Q: What does r²SCAN give for the (0001) surface of Hf3Sb (P63/mmc) (10.3 Å film)?
A: The vacuum work function is 4.12 eV.

Q: What does GGA-PBEsol give for Li₄Ag₂InBi(112̄0) surface (R3m) (4.6-Å-thick slab)?
A: The vacuum work function is 3.52 eV.

Q: What does GGA-PBEsol give for HfZrCN(112̄0) surface (R3m) (6.5-Å-thick slab)?
A: The vacuum work function is 3.42 eV.

Task: estimate the GGA-PBEsol result for the (110) surface of TiSiGe (F222) (4.2 Å film) (remark: doubtful).
Answer: vacuum work function 3.93 eV

Q: What does LDA give for cobalt monoboride(100) surface (Pnma) (10.2-Å-thick slab)?
A: The vacuum work function is 4.69 eV.

Q: What does GGA-PBE give for HfZr₃O₈(010) surface (Immm) (3.5-Å-thick slab)?
A: The vacuum work function is 5.77 eV.

Q: What does GGA-PBE give for a (100) film of WNb (thickness ~10 Å, Ta replacing the outermost Nb atoms)?
A: The vacuum work function is 3.97 eV.

Q: What does GGA-PBE give for the (110) surface of gamma-TiCu (P4/nmm) (8.8 Å film)?
A: The vacuum work function is 4.32 eV.